First-principles data

| compound | symmetry | case | method | remark | net magnetization [μB/atom] |
|---|---|---|---|---|---|
| Ta2Nb2CrN5 | I4mm, tetragonal | - | BEEF-vdW | not the ground state | 0.29 |
| Ni5Cu | P-6m2, hexagonal | (11-20) slab, 3.7 Å thick film | HSE06 | doubtful: the cells may be in different spin or electronic states, so their differences needn't come from the stated change | 0.78 |
| RhCo3Ni2Al6 | C2/m, monoclinic | (001) slab, 6.1 Å thick film | HSE06 | - | 0.32 |
| GdPdSb2 | P4/nmm, tetragonal | (101) slab, 8.0 Å thick film | optPBE-vdW | - | 1.74 |
| V8Ni | I4/mmm, tetragonal | (100) slab, 13.0 Å thick film | r2SCAN | doubtful | 0.34 |
| YMoO3 | Pnma, orthorhombic | (100) slab, 11.8 Å thick film | HISS | not the ground state | 0.60 |
| erbium oxyselenide (Er2O2Se) | P-3m1, trigonal | - | MS-PBEl | - | 1.20 |
| La3MnGaS7 | P6_3, hexagonal | - | HSE06 | not the ground state | 0.42 |
| Co3IrAl2Ga2 | Pmmm, orthorhombic | - | r2SCAN | - | 0.14 |
| CoPt3 | R-3m, rhombohedral | (11-20) slab, 6.8 Å thick film | r2SCAN | - | 0.80 |
| VNi6Ge6 | P6/mmm | (10-11) surface, 11.3 Å film | r2SCAN | - | 0.31 |
| LiVSi2O6 clinopyroxene | C2/c, monoclinic | (001) slab, 7.4 Å thick film | r2SCAN | - | 0.20 |
| IrCo2 | C2/m, monoclinic | - | r2SCAN | - | 1.43 |
| FeCo4 | I4/m, tetragonal | (110) slab, 4.4 Å thick film | PBEsol | - | 1.95 |
| UIr2Ge2 | P4/nmm | - | LDA | not the ground state | 0.22 |
| NaDySe2 | R-3m, rhombohedral | - | r2SCAN | - | 1.25 |
| HoOH | F-43m | (110) surface, 3.7 Å film | PBEsol | - | 1.33 |
| Mo2VO6 | P4_2/mnm, tetragonal | (001) slab, 12.5 Å thick film | HSE06 | doubtful: the cell's symmetry or starting geometry may have kept it from a lower structure | 0.19 |
| BaFe2H6 | P6/mmm, hexagonal | (10-11) slab, 9.2 Å thick film | HISS | - | 0.62 |
| Cs2UI2Br4 | I4/mmm, tetragonal | - | HSE06 | - | 0.22 |
| ZrNb2MoS8 | Pmm2 | - | r2SCAN+D3(BJ) | doubtful: two programs disagree under rVV10 | 0.07 |
| MnPdTe4 | - | slab cut parallel to the (010) plane, ~8 Å thick ({11-20} of the parent hexagonal lattice), outermost Mn replaced by Cd | HSE06 | - | 0.26 |
| Ti5TaCo6 | Cmmm | (010) surface, 6.3 Å film | r2SCAN+rVV10 | doubtful | 0.13 |
| SrCrNiP2 | I-4m2 | (100) surface, 11.4 Å film | PBEsol | - | 0.29 |